DFT results

| Compound | Symmetry | Functional | Volume [Å³/atom] |
|---|---|---|---|
| orthorhombic CrMoRu | Imma, no. 74 | N12 | 13.7 |